Computed values

Compound  Space group  System  Theory  Remark  Metastable (0/-) acceptor level above the valence band [eV]
monoclinic HfO2  P21/c  interstitial Li  PBE0  some electrons of Li_i(-1) may be the host's own  5.81